First-principles data

Ta2WMo2Si3 (C2/c); HSE06; density of states within about 0.4 eV of the Fermi level 0.366 states/eV per atom